When the etch step (*O)2(*S)SiF + HCl(g) → (*O)(*S)SiClF + *OH (HCl breaking the Si-O back bond; S in place of one of the site's O neighbours) on α-cristobalite SiO2(101) with 4.9 single silanols per nm² (1.63 nm² cell) is calculated with transition-state theory on ωB97M-V//r2SCAN+rVV10 with a CCSD(T) cluster correction (remark: r2SCAN+rVV10 missed its lab check on barriers), the log10 of the rate of crossing the barrier in s⁻¹ (from the gas at 1 Torr, per free site, 25 °C) is -22.2, the log10 of the rate of crossing the barrier in s⁻¹ (from the gas at 1 Torr, per free site, 250 °C) is -11.6, the log10 of the rate of crossing the barrier in s⁻¹ (from the gas at 1 Torr, per free site, 600 °C) is -6.0, the log10 of the rate constant of crossing the barrier in s⁻¹ (from the adsorbed state, 25 °C) is -16.0 and the log10 of the rate constant of crossing the barrier in s⁻¹ (from the adsorbed state, 250 °C) is -4.0.
When the etch step (*Si)2GeF2 + HF(g) → (*Si)GeF3 + *SiH (HF breaking the Ge-Si back bond; once the site has reacted with 1 F2; Ge in place of the reacting Si atom) on (2×1)-reconstructed Si(100) carrying one F on every dimer atom (1.18 nm² surface cell) is calculated with transition-state theory on ωB97M-V//r2SCAN+rVV10 (remark: r2SCAN+rVV10 missed its lab check on barriers), the log10 of the rate of crossing the barrier in s⁻¹ (from the gas at 1 Torr, per free site, 25 °C) is -24.5, the log10 of the rate of crossing the barrier in s⁻¹ (from the gas at 1 Torr, per free site, 250 °C) is -12.8, the log10 of the rate of crossing the barrier in s⁻¹ (from the gas at 1 Torr, per free site, 600 °C) is -6.4, the log10 of the rate constant of crossing the barrier in s⁻¹ (from the adsorbed state, 25 °C) is -20.7, the log10 of the rate constant of crossing the barrier in s⁻¹ (from the adsorbed state, 250 °C) is -6.6 and the log10 of the rate constant of crossing the barrier in s⁻¹ (from the adsorbed state, 600 °C) is 1.0.
We ran transition-state theory on rev-vdW-DF2//r2SCAN+rVV10 on the etch step (*Ge)(*GeH)(*Si)SiH + HCl(g) → (*GeH)(*Si)SiHCl + *GeH (HCl breaking the Si-Ge back bond) on Si0.5Ge0.5(100)-(2×1), with one H on each dimer atom (at the Si that starts bonded to H at 1.49, Si at 2.36, Ge at 2.40 and Ge at 2.45 Å, whose 2.40 Å bond breaks, 1.22 nm² cell) (remark: r2SCAN+rVV10 missed its lab check on barriers; a lower path may exist; one random arrangement of the alloy) and found that its log10 of the rate of crossing the barrier in s⁻¹ (from the gas at 1 Torr, per free site, 25 °C) is -14.2, its log10 of the rate of crossing the barrier in s⁻¹ (from the gas at 1 Torr, per free site, 250 °C) is -6.8, its log10 of the rate of crossing the barrier in s⁻¹ (from the gas at 1 Torr, per free site, 600 °C) is -2.7, its log10 of the rate constant of crossing the barrier in s⁻¹ (from the adsorbed state, 25 °C) is -8.1 and its log10 of the rate constant of crossing the barrier in s⁻¹ (from the adsorbed state, 250 °C) is 0.5.